| Compound | Symmetry | Case | Functional | Shortest He-V distance [Å] | Shortest He-Si distance [Å] |
|---|---|---|---|---|---|
| hexagonal vanadium disilicide | P6$_{2}$22 | He$_{i}$, a further low-energy position, He adjacent to 2 V and 2 Si, 1.50 Å off the closest undisplaced Si site | r2SCAN meta-GGA | 1.71 | 1.99 |